formula  case  functional  remark  net Bader charge of the yttrium atom under attack [e]  Bader charge of the leaving oxygen [e]
amorphous Y2O3  reaction Y-O + H2 → Y-H + H-O of one molecule with one Y-O bond, at one 2.28 Å bond picked for a low product, with the attacked Y bonded to 6 O, and the leaving O to 4 Y at angles of 89°, 100° and 134° to the bond, before the molecule comes  r2SCAN+rVV10  a learned potential made the glass  2.16  -1.46